Calculated properties

The nitrogen–lithium complex (N_O–Li_Mg) in MgO (charge -1, spin 1/2, about C4v symmetry, nucleus: O with 1 Li at 2.04 Å and 5 Mg at 2.04 to 2.08 Å, 4.27 Å from the atom with the most spin) was studied in hybrid DFT (HSE06), where its a_iso(¹⁷O) equals -0.45 MHz, its ¹⁷O anisotropic hfi parameter (A∥ − a)/2 equals -0.29 MHz, its C_Q(¹⁷O) equals 0.61 MHz, its EFG asymmetry parameter η equals 0.00, its site spin magnetisation (Voronoi-cell integration) equals 0.001 electrons and its N_p↑ − N_p↓ in the atom's PAW sphere equals 0.001 electrons.
gaseous WOCl4(SMe2) (name: tetrachloro(dimethyl sulfide)oxotungsten) was studied in binary-encounter-Bethe (BEB) theory on G0W0 levels//ωB97X-D3(BJ) (remark: not checked against measurements), where its total ionisation cross section σ_ion for 10 eV electrons equals 0.000429 Å², its total ionisation cross section σ_ion for 12 eV electrons equals 0.742 Å², its total ionisation cross section σ_ion for 15 eV electrons equals 4.10 Å², its total ionisation cross section σ_ion for 20 eV electrons equals 11.3 Å², its total ionisation cross section σ_ion for 30 eV electrons equals 20.9 Å² and its total ionisation cross section σ_ion for 50 eV electrons equals 28.5 Å².
An O vacancy holding one H (charge 0; as H on metal; the missing O was bonded to 3 In; nearest metals Ga at 2.0 Å, In at 2.3 Å, In at 2.3 Å, In at 2.6 Å and In at 3.7 Å) in a-InGaZnO (In:Ga:Zn = 4:1:1) was studied in LAK on r2SCAN geometries (remark: not checked against measurements; a learned potential made the glass; the structure isn't a minimum in HSE06; it may ionize in a larger cell; this form is never the stable one in HSE06), where its rms EPR linewidth ΔB_rms (whole pattern, In, Ga and H hyperfine structure) equals 89.8 mT, its standard deviation σ of the entire In, Ga and H hyperfine pattern in ESR after removing the nucleus with the largest contribution equals 18.9 mT and its spin PR (fraction of the ~170-atom supercell) equals 0.037.
the reaction CN* → C* + N* on Al-terminated Ni2Al3(10-11) was studied in rev-vdW-DF2, where its C-N separation at the saddle point for the dissociating bond equals 2.01 Å, its magnitude of the imaginary frequency at the transition state in the rigid-slab approximation equals 392 cm^-1, its Q_ads^TS (Bader, net) equals -3.67 e and its zero-point vibrational energy correction to the forward reaction barrier equals -0.06 eV.
The silicon–fluorine complex (Si_Ge–F_O) in α-quartz GeO2 (charge 0, spin 1/2, about C1 symmetry, nucleus: O with 2 Ge at 1.73 to 1.78 Å, 1.78 Å from the atom with the most spin) was studied in DD-PBE0 on HSE06 geometries (remark: this charge is never the stable one), where its a_iso(¹⁷O) equals -91.2 MHz, its ¹⁷O anisotropic hfi parameter (A∥ − a)/2 equals -14.9 MHz, its C_Q(¹⁷O) equals -7.47 MHz and its site spin magnetisation (Voronoi-cell integration) equals 0.090 electrons.
Within HSE06 on r2SCAN geometries, an O atom (bonded to 2 In and 2 Zn; 2.81 Å from the defect) at an O vacancy holding one H (charge +1; as H on metal; the missing O was bonded to 2 In and 2 Zn; nearest metals Zn at 2.0 Å, In at 2.1 Å, Zn at 2.1 Å, In at 2.5 Å and Zn at 2.9 Å) in amorphous In-Zn-O with In:Zn = 1:2 (remark: such values missed their lab check; a learned potential made the glass) is found to have a nuclear quadrupole coupling constant C_Q of ¹⁷O of -2.58 MHz.
A substitutional phosphorus impurity at the silicon site in sinoite (Si2N2O) (total magnetic moment 0 μB for q = -1 and 1 μB for q = -2) was studied in DFT (r2SCAN) (remark: it has rearranged away from the named sites; one charge is never the lowest (negative U); this method missed its lab check), where its double acceptor level (−/2−) above E_v equals 5.56 eV and its double acceptor level (−/2−) below E_c equals 0.07 eV.
The band of the Si-H stretch of SiH bonded to three Ir (one mode per cell) at the reacting site after the step SiH2Cl* → SiH2* + Cl* (earlier: SiH2Cl2 dissociates at its bond to Cl) on bare (111)-oriented Ir (1.0 nm² surface cell) was studied in DFT-PBEsol (remark: such values missed their lab check in r2SCAN+rVV10; one H had left the Si atom beforehand, which the equation doesn't show; the product may have lower forms), where its wave number (harmonic) equals 2138 cm^-1.